Calculated properties

initially bare MgO(100), after adsorbing 5.7 HCl per nm², 1.41 nm² cell | r2SCAN+rVV10 (remark: a rebuilt layer, which a real surface needn't reach) | ⟨q_Bader⟩ before modification, surface Mg sites taking up 1 added Cl: 1.74 e | mean Bader charge of surface Mg bonded to 1 added Cl, after modification: 1.74 e | average initial length of the Mg–O back bonds left unbroken by the modification, for surface Mg atoms that bond to 1 added Cl: 2.095 Å | mean Mg–O back-bond length after modification, intact back bonds of surface Mg bonded to 1 added Cl: 2.125 Å
Cl-modified α-quartz SiO2(0001) with Cl in place of 0.7 OH per nm², on a surface of 9.7 geminal silanols per nm², simulation cell with a 1.44 nm² cross-section parallel to the surface | r2SCAN+rVV10 | ⟨q_Bader⟩ before modification, surface Si sites taking up 1 added Cl: 3.35 e | mean Bader charge of surface Si bonded to 1 added Cl, after modification: 3.29 e | average initial length of the Si–O back bonds left unbroken by the modification, for surface Si atoms that bond to 1 added Cl: 1.620 Å | mean Si–O back-bond length after modification, intact back bonds of surface Si bonded to 1 added Cl: 1.612 Å
initially bare TiN(100), after replacing 1.4 N per nm² by 3 F each, simulation cell with a 0.71 nm² cross-section parallel to the surface | r2SCAN+rVV10 | ⟨q_Bader⟩ before modification, surface Ti sites taking up 1 added F: 1.82 e | mean Bader charge of surface Ti bonded to 1 added F, after modification: 1.81 e | average initial length of the Ti–N back bonds left unbroken by the modification, for surface Ti atoms that bond to 1 added F: 2.095 Å | mean Ti–N back-bond length after modification, intact back bonds of surface Ti bonded to 1 added F: 2.055 Å
initially bare RuAl(110), after adsorbing 16.0 Br per nm², 1.00 nm² cell | r2SCAN+rVV10 (remark: a rebuilt layer, which a real surface needn't reach; r2SCAN+rVV10's magnetism here may be an artefact) | ⟨q_Bader⟩ before modification, surface Al sites taking up 1 added Br: 1.72 e | mean Bader charge of surface Al bonded to 1 added Br, after modification: 2.11 e | average initial length of the Al–Ru back bonds left unbroken by the modification, for surface Al atoms that bond to 1 added Br: 2.574 Å | mean Al–Ru back-bond length after modification, intact back bonds of surface Al bonded to 1 added Br: 2.564 Å
β-Si3N4(0001) precovered with 6.0 F nm⁻² and 6.0 NH nm⁻², with a further 1.3 HF nm⁻² adsorbed, simulation cell with a 1.50 nm² cross-section parallel to the surface | r2SCAN+rVV10 (remark: a rebuilt layer, which a real surface needn't reach) | ⟨q_Bader⟩ before modification, surface N sites taking up 1 added H: -2.42 e | mean Bader charge of surface N bonded to 1 added H, after modification: -2.04 e | average initial length of the N–Si back bonds left unbroken by the modification, for surface N atoms that bond to 1 added H: 1.728 Å | mean N–Si back-bond length after modification, intact back bonds of surface N bonded to 1 added H: 1.692 Å
AlN(10-10), with one OH on each top Al and one H on each top N, after adsorbing 6.5 HCl per nm², simulation cell with a 0.93 nm² cross-section parallel to the surface | r2SCAN+rVV10 (remark: a rebuilt layer, which a real surface needn't reach; the starting surface has a lower form) | pre-modification mean Bader charge, lifted surface N bonded to 2 added H: -2.09 e | mean q_Bader(N) after modification, lifted surface N bonded to 2 added H atoms: -1.11 e
initially clean wurtzite ZnO(10-10) surface after adsorption of 3.0 HBr molecules per nm², simulation cell with a 1.34 nm² cross-section parallel to the surface | r2SCAN+rVV10 | ⟨q_Bader⟩ before modification, surface O sites taking up 1 added H: -1.24 e | mean Bader charge of surface O bonded to 1 added H, after modification: -1.25 e | average initial length of the O–Zn back bonds left unbroken by the modification, for surface O atoms that bond to 1 added H: 1.885 Å | mean O–Zn back-bond length after modification, intact back bonds of surface O bonded to 1 added H: 2.042 Å
anatase TiO2(101) with 0.9 HF per nm² adsorbed on the clean surface, simulation cell with a 1.16 nm² cross-section parallel to the surface | r2SCAN+rVV10 | ⟨q_Bader⟩ before modification, surface O sites taking up 1 added H: -1.04 e | mean Bader charge of surface O bonded to 1 added H, after modification: -1.23 e | average initial length of the O–Ti back bonds left unbroken by the modification, for surface O atoms that bond to 1 added H: 1.829 Å | mean O–Ti back-bond length after modification, intact back bonds of surface O bonded to 1 added H: 2.025 Å